DFT results

crystal	system	method	remark	N 1s core-level binding energy (CLBE, from the surface's pre-adsorption vacuum level, aligned to one measured peak) [eV]
hydroxylated monoclinic HfO2(-111), with 2.3 terminal OH, 2.3 bridging OH and 2.3 H2O per nm²	N atom (in C8H25N4Sn; bonded to 2 C and Sn; one of 2 alike) of reacted Sn(NMe2)4 (turned into C8H25N4Sn (with H from the slab, on Hf and O)), coverage 0.76 per nm²	r2SCAN ΔSCF on r2SCAN+rVV10 geometries	its lab check passed, but had no case like this; other products may be lower	402.50